Simulation summary

tetragonal RuCu$_3$Al$_5$ (space group I$\bar{4}$m2, No. 119) by GGA-PBEsol => V/N 15 Å3/atom
SiSn (space group P63mc) by HSE06@PBE => computed lowest direct band-gap energy E$_{dir}$ 0.689 eV
Ta4Ru3 (space group P6/mmm) by r²SCAN => crystallographic density D$_x$ 14.90 g/cm^3, mean nearest-neighbor separation 2.642 Å, a-axis length 5.152 Å, cell length c 4.978 Å, Ru-site bond length averaged over the 12 nearest neighbours 2.778 Å
monoclinic InGa$_5$P$_2$As$_4$ (space group Pm, No. 6), (001) plane strained biaxially by +1.2% by r²SCAN => computed lowest direct band-gap energy E$_{dir}$ 0.856 eV